Within r2SCAN meta-GGA, the (10-10) surface of HfMo₂ (P6₃/mmc) (remark: on the Hf2Mo3 side of (10−10), next to Hf) is found to have a dissociation barrier of adsorbed H₂O (r2SCAN) of 0.19 eV and a transition-state energy ETS for dissociative adsorption of H₂O (r²SCAN) of -0.831 eV.
The (001) surface of Ta₆Nb₃Te₂S₃ (P2₁/m) was studied in r2SCAN meta-GGA (remark: on (001), next to Nb), where its dissociation barrier of adsorbed H₂O (r2SCAN) equals 1.03 eV, its r2SCAN H₂O(g) dissociative chemisorption barrier equals 0.31 eV, its E_ads(dissociated H₂O, adjacent fragments, r2SCAN) equals -0.87 eV and its transition-state energy ETS for dissociative adsorption of H₂O (r²SCAN) equals 0.309 eV.
The (100) surface of MnGa₂ (P4/mmm) was studied in r2SCAN meta-GGA (remark: on (100), next to Mn), where its dissociation barrier of adsorbed H₂O (r2SCAN) equals 0.90 eV, its r2SCAN H₂O(g) dissociative chemisorption barrier equals 0.61 eV and its transition-state energy ETS for dissociative adsorption of H₂O (r²SCAN) equals 0.613 eV.
The (111) surface of FeB (Cmcm) was studied in r2SCAN meta-GGA (remark: on (111), O next to Fe, H to B and Fe), where its dissociation barrier of adsorbed H₂O (r2SCAN) equals 1.07 eV, its r2SCAN H₂O(g) dissociative chemisorption barrier equals 0.61 eV and its transition-state energy ETS for dissociative adsorption of H₂O (r²SCAN) equals 0.609 eV.